crystal, space group, case, method, calculated band gap [eV]
Na2AuCoO4, Pm, under an applied pressure of 8 GPa, DD-r²SCANH, 3.64
ZnHg3S4, P-43m, -, vdW-DF3-opt1, 0.00